Calculated properties

| compound | space group | theory | result |
|---|---|---|---|
| C8H10Cl3PTi | P-1 | r²SCAN+rVV10 | m_e* at 16° from the (010) plane normal 11 m_e; m_e* (9° from [100]) 23 m_e |
| VSnBr₄ | P2/m | r²SCAN+U+rVV10 | minimum V–Br interatomic distance 2.68 angstrom; minimum Sn–Br interatomic distance 2.96 angstrom |
| GaLa₂Ge | Amm2 | DFT (r2SCAN) | minimum Ga–Ge interatomic distance 2.64 angstrom; minimum La–Ga interatomic distance 3.21 angstrom; minimum La–Ge interatomic distance 3.21 angstrom |
| Cu₂Pd₅Mg | I4/mmm | DFT (r2SCAN) | Im ε_inter at ħω = 3 eV 10; Im ε_inter at ħω = 5 eV 5.8 |
| C₆H₂₀CoN₂O₁₂ | P-1 | hybrid DFT (HSE06) | maximum magnitude of the atomic-sphere moment μ(Co) 2.63 Bohr magnetons |
| Ir₂ScY₂ | C2/m | DFT (r2SCAN) | bulk modulus K 106 GPa |
| C₆H₁₄Cl₂MnN₂O₄ | P2₁ | r²SCAN+rVV10 | hull distance 132 meV atom⁻¹; cohesive energy E_c 4.29 eV per atom; calculated density 1.76 g/cm3 |
| BiSnAsS | Pmm2 | r²SCAN+rVV10 | Fermi-level density of states g(E_F) in the presence of SOC 0.09 per eV per atom |
| La2MgCo2 | Immm | DFT (r2SCAN) | largest sphere-integrated spin magnetic moment 1.41 Bohr magnetons |
| AuCoTe₄ | C2/m | r²SCAN+rVV10 | average volume per atom 24 A^3/atom |
| PtSr | Cmcm | DFT (r2SCAN) | Bader volume averaged over Sr sites 19.5 Å3; Bader volume averaged over Pt sites 33.4 Å3 |
| titanium metaphosphate | Cc | r²SCAN+U shifted to the HSE06 gap | long-wavelength limit of the optical refractive index n_∞ 1.63; ε_inf 2.64; n at 589 nm 1.64; static electronic birefringence 0.020; double refraction for 589 nm light 0.021; Abbe number V_d 52 |
| USr₂O₅ | P2₁/c | r²SCAN shifted to the HSE06 gap | principal refractive index at 589 nm (7° from a) 1.89; RI at 589 nm (along b) 1.98; n(589 nm) nearly ⊥ ab 1.99 |
| RuSrSi₂ | P2₁/m | DFT (r2SCAN) | average volume per atom 19 A^3/atom |
| ReKH₂Cl₈ | P-1 | r²SCAN+rVV10 | electron DOS effective mass 6.5 m_e; effective density of states for electrons at room temperature 4.2e+20 per cm³; spacing of the two lowest conduction bands in the spin channel of the CBM 0.69 eV; effective mass (holes) 4.9 m_e; m_h* (DOS) 9.3 m_e; effective density of states at the valence band edge at room temperature 7.1e+20 per cm³ |
| barium gallate | C2 | DFT (r2SCAN) | m_e* (22° from [100]) 0.39 m_e; effective electron mass at 7° to the [101] direction 0.41 m_e; electron effective mass along the b axis 0.46 m_e |